First-principles data

HfAg7Au (Imm2); PBEsol; enthalpy of formation 0.0 eV atom⁻¹
PbTe₂Zn (R3m), atomically thin sheet, 2 layers; rVV10 (remark: doubtful); electron affinity χ 4.6 eV
Hf3N2O3 (Cmc21), neutral N interstitial, 32-atom cell; r2SCAN; total magnetization of the cell 1 μ_B; largest local magnetic moment (spin contribution) 0.229 μ_B
(010) FN₅Y₆ surface (C2/m), 15.5 Å film; PBEsol; mean density of states in a window of roughly ±0.2 eV centred on EF 0.260 states/eV per atom
antifluorite CMg₂, Se atom occupying a C lattice site, 1 in 16; r2SCAN; a-axis length 5.483 angstrom; ⟨dNN⟩ (dopant site, 8-fold coordination) 2.629 angstrom; lattice volume change on a per-atom basis 3.392 %
Ru₃Ta (C2/m), neutral Ta vacancy defect, 32-atom cell, Ta-rich; HSE06 (remark: doubtful: it includes the strain energy of another functional's geometry); defect formation enthalpy ΔHf 5.3 eV
MgO₄V₂ (I4₁/amd), In atom occupying a Mg lattice site, 1 in 4; BEEF-vdW (remark: not the ground state; doubtful: it includes the strain energy of another functional's geometry); substitution energy 4.0 eV
Co₂Ni₂Ru₃ (R3̄m); r2SCAN; volume 12 Å3/atom
Hg₈Mg₂S₂SeTe₇ (Pm); PET-MAD-S 1.6 (machine-learned potential); transverse acoustic velocity vT in polycrystalline form 1.337 km s⁻¹; Debye temperature derived from elastic moduli 140.5 K
La3Ga3Al8 (Immm); OFR2; mean density of states in a window of roughly ±0.4 eV centred on EF 0.344 states/eV per atom
CuGa₂PSSe (C222₁); PET-OMAD-S (machine-learned potential); enthalpy of formation -0.5 eV atom⁻¹
Cs₂HgSnTe₄ (I4̄2m); PET-OMat-S (machine-learned potential) (remark: without LO-TO splitting); maximum zone-center phonon frequency (no LO-TO splitting) 180 cm^-1
(001) Al₄BaPt₄ surface (I4/m), 9.2 Å film; r2SCAN; work function φ 4.4 eV
LaBS3 (C2/m), Zn substituting for B, 1 in 8; r²SCAN+D4+SOC; substitution energy 1.0 eV
HfMo₂O₈ (P3̄m1), atomically thin sheet, 1 layer; r²SCAN+rVV10; enthalpy of formation -2.5 eV atom⁻¹
InIrMg₂O₆ (R3), neutral antisite In on the Ir sublattice, 40-atom cell; vdW-DF-cx (remark: not the ground state); calculated largest energy gap near the Fermi level 1.724 eV; calculated energy of the lowest unoccupied state relative to the highest occupied state 0.000 eV